Simulation summary

gaseous PtOBr2⁺ (doublet, cation of: dibromooxoplatinum) was studied in ωB97X-D3(BJ), where its Pt-O distance equals 1.686 Å, its Pt-Br distance (center to ligand) equals 2.264 Å, its Br-Pt-Br angle equals 115 degrees, its smallest Br-Pt-O angle equals 122 degrees and its largest Br-Pt-O angle equals 123 degrees.